DFT results

According to PBE, V₃MoCo₄Si₄ (No. 215) has a formation energy referenced to the F4̄3m phases of VCoSi and MoCoSi of -9.398 meV per atom.